[DFT-r2SCAN] GeN5NbY2 (space group Cmc21): unsigned quadrupole coupling constant (QCC) of Nb = 31.2 MHz, position of the highest-frequency peak in the niobium NQR spectrum = 5.02 MHz
[DFT-r2SCAN] CsF6GaMg (space group Imma): unsigned quadrupole coupling constant (QCC) of Mg = 6.67 MHz, position of the highest-frequency peak in the magnesium NQR spectrum = 2.00 MHz, electric field gradient Vzz at Ga = 4.99 ×10²¹ V/m², EFG asymmetry parameter η at the Ga site = 0.07, unsigned quadrupole coupling constant (QCC) of Ga = 20.6 MHz, position of the highest-frequency peak in the gallium NQR spectrum = 10.3 MHz